Simulation summary

Within LAK on r2SCAN geometries, an O atom (bonded to 3 In and 1 Ga; 2.85 Å from the defect) at an O vacancy (charge 0; the missing O was bonded to 4 In; nearest metals In at 1.8 Å, In at 2.1 Å, In at 2.4 Å, In at 2.6 Å and In at 3.8 Å) in a-InGaZnO (In:Ga:Zn = 3:1:1) (remark: such values missed their lab check; a learned potential made the glass) is found to have a quadrupole coupling C_Q of ¹⁷O of -2.80 MHz.

An O atom (bonded to 1 Ga and 3 Zn; 3.57 Å from the defect) at interstitial H (charge -1; as H on metal; nearest metals Zn at 1.6 Å, Zn at 1.7 Å, Ga at 3.0 Å, Ga at 3.1 Å and Zn at 3.6 Å) in a-InGaZnO (In:Ga:Zn = 1:1:4) was studied in r2SCAN meta-GGA (remark: such values missed their lab check; a learned potential made the glass; usually not the lowest form at this charge; the sign means little, as η is near 1), where its quadrupole coupling C_Q of ¹⁷O equals -1.63 MHz and its field-gradient asymmetry η equals 0.97.

Within LAK on r2SCAN geometries, an O atom (bonded to 1 In and 2 Ga; 3.41 Å from the defect) at an O vacancy (charge +2; the missing O was bonded to 2 In and 1 Ga; nearest metals In at 2.3 Å, Ga at 2.7 Å, In at 2.8 Å, Ga at 3.1 Å and Ga at 3.3 Å) in amorphous In-Ga-Zn oxide (In:Ga:Zn = 1:4:1) (remark: such values missed their lab check; a learned potential made the glass) is found to have a quadrupole coupling C_Q of ¹⁷O of 5.31 MHz.

An O atom (bonded to 2 In and 1 Zn; 1.90 Å from the defect) at interstitial H (charge +1; as a hydroxyl; nearest metals Zn at 2.5 Å, Zn at 2.5 Å, In at 2.6 Å, In at 2.7 Å and In at 2.8 Å) in a-InGaZnO (In:Ga:Zn = 1:3:2) was studied in r2SCAN meta-GGA (remark: such values missed their lab check; a learned potential made the glass), where its quadrupole coupling C_Q of ¹⁷O equals 3.91 MHz and its field-gradient asymmetry η equals 0.83.

An O atom (bonded to 3 In and 1 Ga at 1.93 to 2.17 Å) in amorphous In-Ga oxide (In:Ga = 3:1) (defect-free, quenched sample 5) was studied in LAK on r2SCAN geometries (remark: such values missed their lab check; a learned potential made the glass), where its quadrupole coupling C_Q of ¹⁷O equals -1.55 MHz.

An O atom (bonded to 2 Ga and 2 Zn; 3.17 Å from the defect) at an O vacancy holding one H (charge -1; as H on metal; the missing O was bonded to 3 Ga; nearest metals Ga at 1.6 Å, Ga at 1.7 Å, Ga at 2.2 Å, Ga at 3.2 Å and Ga at 3.3 Å) in amorphous Ga-Zn mixed oxide with a molar Ga-to-Zn ratio of 5:1 was studied in LAK on r2SCAN geometries (remark: such values missed their lab check; a learned potential made the glass; metals trap two of the electrons; the sign means little, as η is near 1), where its quadrupole coupling C_Q of ¹⁷O equals -2.58 MHz.

An O atom (bonded to 3 In; 2.93 Å from the defect) at interstitial H (charge +1; as a hydroxyl; nearest metals Ga at 2.3 Å, In at 2.4 Å, In at 2.6 Å, Ga at 2.7 Å and In at 2.9 Å) in amorphous In-Ga oxide (In:Ga = 1:2) was studied in HSE06 on r2SCAN geometries (remark: such values missed their lab check; a learned potential made the glass), where its quadrupole coupling C_Q of ¹⁷O equals 3.25 MHz.

An O atom (bonded to 3 Ga; 3.23 Å from the defect) at an O vacancy (charge +2; the missing O was bonded to 3 Ga; nearest metals Ga at 1.9 Å, Ga at 1.9 Å, Ga at 2.0 Å, Ga at 3.1 Å and Ga at 3.2 Å) in Ga₂O₃ in the amorphous state was studied in HSE06 on r2SCAN geometries (remark: such values missed their lab check; a learned potential made the glass), where its quadrupole coupling C_Q of ¹⁷O equals 5.80 MHz.

Within r2SCAN meta-GGA, an O atom (bonded to 3 In and 1 Zn; 3.87 Å from the defect) at an O vacancy (charge +2; the missing O was bonded to 4 In and 1 Zn; nearest metals Zn at 2.3 Å, In at 2.4 Å, In at 2.4 Å, In at 2.5 Å and In at 2.8 Å) in amorphous In-Zn oxide (In:Zn = 2:1) (remark: such values missed their lab check; a learned potential made the glass; includes a lasting rearrangement of the glass) is found to have a quadrupole coupling C_Q of ¹⁷O of -1.17 MHz and a field-gradient asymmetry η of 0.69.

Within HSE06 on r2SCAN geometries, an O atom (bonded to 4 Zn; 2.13 Å from the defect) at an O vacancy with one H 3.9 Å away (charge -1; as H on metal; the missing O was bonded to 4 Zn; the metals nearest to the vacant site are Zn at 1.6 Å, Zn at 1.8 Å, Zn at 1.9 Å, Zn at 2.1 Å and Zn at 2.9 Å) in amorphous Ga-Zn mixed oxide with a molar Ga-to-Zn ratio of 1:2 (remark: such values missed their lab check; a learned potential made the glass; it may ionize in a larger cell; metals trap two of the electrons, and in HSE06 such forms are almost never as stable as charge +1) is found to have a quadrupole coupling C_Q of ¹⁷O of 0.44 MHz.

Within r2SCAN meta-GGA, an O atom (bonded to 3 In and 1 Zn; 3.78 Å from the defect) at an O vacancy with one H 3.7 Å away (charge +1; as H on metal; the missing O was bonded to 3 In and 1 Zn; the metals nearest to the vacant site are Zn at 1.6 Å, In at 2.1 Å, In at 2.6 Å, Zn at 3.0 Å and In at 3.0 Å) in a-InGaZnO (In:Ga:Zn = 5:1:3) (remark: such values missed their lab check; a learned potential made the glass) is found to have a quadrupole coupling C_Q of ¹⁷O of -1.33 MHz and a field-gradient asymmetry η of 0.38.

An O atom (bonded to 2 In and 2 Zn; 3.89 Å from the defect) at an O vacancy holding two H (charge +2; as one H on metal and a hydroxyl; the missing O was bonded to 1 In and 3 Zn; nearest metals Zn at 1.7 Å, In at 1.9 Å, Zn at 2.2 Å, Zn at 2.7 Å and In at 3.3 Å) in amorphous In-Zn mixed oxide with a molar In-to-Zn ratio of 1:2 was studied in r2SCAN meta-GGA (remark: such values missed their lab check; a learned potential made the glass), where its quadrupole coupling C_Q of ¹⁷O equals -3.08 MHz and its field-gradient asymmetry η equals 0.46.

Within HSE06 on r2SCAN geometries, an O atom (bonded to 3 Ga; 2.82 Å from the defect) at an O vacancy (charge +2; the missing O was bonded to 1 In and 2 Ga; nearest metals In at 1.9 Å, Ga at 2.0 Å, Ga at 2.6 Å, Ga at 2.7 Å and In at 3.3 Å) in amorphous In-Ga oxide (In:Ga = 1:5) (remark: such values missed their lab check; a learned potential made the glass; includes a lasting rearrangement of the glass) is found to have a quadrupole coupling C_Q of ¹⁷O of 5.48 MHz.

Within r2SCAN with semicore states, an O atom (bonded to 3 Zn at 1.90 to 1.95 Å) in amorphous Ga-Zn mixed oxide with a molar Ga-to-Zn ratio of 1:1 (defect-free, melt-quenched sample 5) (remark: such values missed their lab check; a learned potential made the glass) is found to have a quadrupole coupling C_Q of ¹⁷O of 2.60 MHz.

An O atom (bonded to 2 Ga and 1 Zn; 3.95 Å from the defect) at interstitial H (charge +1; as a hydroxyl; nearest metals Ga at 2.3 Å, Zn at 2.4 Å, Ga at 2.5 Å, Ga at 2.5 Å and Zn at 2.6 Å) in amorphous Ga-Zn mixed oxide with a molar Ga-to-Zn ratio of 2:1 was studied in LAK on r2SCAN geometries (remark: such values missed their lab check; a learned potential made the glass; the sign means little, as η is near 1), where its quadrupole coupling C_Q of ¹⁷O equals 4.55 MHz.

An O atom (bonded to 2 In and 2 Ga; to 2 In and 1 Ga without the defect; 3.60 Å from the defect) at interstitial H (charge -1; as a hydroxyl; nearest metals In at 2.7 Å, In at 2.9 Å, Ga at 3.1 Å, Ga at 3.2 Å and In at 3.2 Å) in a-InGaZnO (In:Ga:Zn = 1:2:1) was studied in HSE06 on r2SCAN geometries (remark: such values missed their lab check; a learned potential made the glass; metals trap two of the electrons, and in HSE06 such forms are almost never as stable as charge +1; includes a lasting rearrangement of the glass; the sign means little, as η is near 1), where its quadrupole coupling C_Q of ¹⁷O equals -3.20 MHz.

Within r2SCAN meta-GGA, an O atom (neighbours Zn at 1.90 Å (which has 4 O), Zn at 1.97 Å (4 O), Zn at 2.01 Å (4 O), In at 2.07 Å (5 O); 2.3 Å from the defect) at an O vacancy (charge +2; the missing O was bonded to 2 In and 2 Zn; nearest metals In at 2.2 Å, Zn at 2.3 Å, Zn at 2.5 Å, In at 2.7 Å and Zn at 2.9 Å) in amorphous In-Zn mixed oxide with a molar In-to-Zn ratio of 1:1 (remark: such values missed their lab check; a learned potential made the glass; includes a lasting rearrangement of the glass; the sign means little, as η is near 1) is found to have a quadrupole coupling C_Q of ¹⁷O of 1.43 MHz and a field-gradient asymmetry η of 0.94.

Within r2SCAN with semicore states, an O atom (bonded to 4 Zn at 1.93 to 2.15 Å) (the lower in coupling of 2 such) in amorphous Ga-Zn mixed oxide with a molar Ga-to-Zn ratio of 1:5 (defect-free, melt-quenched sample 5) (remark: such values missed their lab check; a learned potential made the glass) is found to have a quadrupole coupling C_Q of ¹⁷O of -3.03 MHz.

Within r2SCAN with semicore states, an O atom (bonded to 3 In at 2.06 to 2.14 Å) in amorphous In-Ga oxide (In:Ga = 1:1) (defect-free, quenched sample 8) (remark: such values missed their lab check; a learned potential made the glass) is found to have a quadrupole coupling C_Q of ¹⁷O of 6.02 MHz.

Within LAK on r2SCAN geometries, an O atom (bonded to 1 In and 3 Zn; 3.91 Å from the defect) at interstitial H (charge -1; as a hydroxyl; nearest metals Zn at 2.4 Å, Zn at 2.5 Å, Zn at 2.6 Å, Zn at 2.7 Å and In at 2.8 Å) in a-InGaZnO (In:Ga:Zn = 1:1:2) (remark: such values missed their lab check; a learned potential made the glass; it may ionize in a larger cell; metals trap two of the electrons, and in HSE06 such forms are almost never as stable as charge +1) is found to have a quadrupole coupling C_Q of ¹⁷O of 3.89 MHz.

An O atom (bonded to 4 In at 2.08 to 2.39 Å) in a-InGaZnO (In:Ga:Zn = 10:1:1) (defect-free, melt-quenched sample 5) was studied in LAK on r2SCAN geometries (remark: such values missed their lab check; a learned potential made the glass; the sign means little, as η is near 1), where its quadrupole coupling C_Q of ¹⁷O equals -2.12 MHz.

Within LAK on r2SCAN geometries, an O atom (bonded to 1 In, 1 Ga and 2 Zn at 1.95 to 2.26 Å) in a-InGaZnO (In:Ga:Zn = 2:1:3) (defect-free, melt-quenched sample 5) (remark: such values missed their lab check; a learned potential made the glass) is found to have a quadrupole coupling C_Q of ¹⁷O of 2.26 MHz.

Within r2SCAN meta-GGA, an O atom (bonded to 2 In and 2 Zn; 2.99 Å from the defect) at interstitial H (charge -1; as H on metal; nearest metals In at 1.8 Å, Zn at 2.7 Å, In at 2.8 Å, Zn at 2.9 Å and Zn at 2.9 Å) in amorphous In-Zn oxide (In:Zn = 1:5) (remark: such values missed their lab check; a learned potential made the glass; usually not the lowest form at this charge; includes a lasting rearrangement of the glass) is found to have a quadrupole coupling C_Q of ¹⁷O of 2.37 MHz and a field-gradient asymmetry η of 0.42.

An O atom (bonded to 2 In and 1 Ga at 1.88 to 2.14 Å) in a-InGaZnO (In:Ga:Zn = 2:3:1) (defect-free, melt-quenched sample 5) was studied in LAK on r2SCAN geometries (remark: such values missed their lab check; a learned potential made the glass), where its quadrupole coupling C_Q of ¹⁷O equals 4.85 MHz.